diffusion of the pair of substitutional Al and a vacancy on Si sites along the Σ5 (310)[001] symmetric tilt grain boundary in fluorite NiSi2 by DFT-PBEsol (remark: not checked against measurements) → E_segr vs the same defect in bulk NiSi2 (<0 = bound) 0.33 eV